Calculated properties

According to GGA-PBEsol, Co2 Mn1 Pt8 (space group C2/m, No. 12) (on the lattice of MnCo2Ni8) has a density of states within about 0.4 eV of the Fermi energy of 1.082 states/eV per atom, a spin polarization ratio near the Fermi energy of 7.62 % and a highest spin magnetic moment among all atomic sites of 1.708 μB. At the GGA-PBEsol level, Ge6 Hf1 Ir6 (space group P6/mmm, No. 191) shows a density of states within about 0.4 eV of the Fermi energy of 0.288 states/eV per atom. At the r²SCAN level, NbTi2SnS8 (space group P3m1) shows a density of states within about 0.4 eV of the Fermi energy of 0.290 states/eV per atom. According to r²SCAN, S6 Si5 (space group C2/m, No. 12) (-1.6% uniaxial strain along [100]) has a density of states within about 0.4 eV of the Fermi energy of 0.274 states/eV per atom, a strain energy E$_s$ of 0.923 meV atom⁻¹ and an axial stress under uniaxial loading (tensile positive) of -1.019 GPa.